Simulation summary

At the r²SCAN level, FeRuO4 (P21/c) shows a ΔHf of -1.33 eV per atom.
At the r²SCAN level, ordered Hf₀.₇₅Zr₀.₂₅N (No. 187) shows a calculated band gap Eg of 0.00 eV.
At the HSE06 level, Bi₂InSe₄Cl (No. 12) shows a calculated direct band gap of 1.96 eV.
According to r²SCAN, Fe₅Rh₂Ga (No. 119) has a D_calc of 9.07 g/cm³, an E_coh per atom of 4.86 eV per atom and an electronic density of states at the Fermi level N(EF) of 0.422 per eV per atom.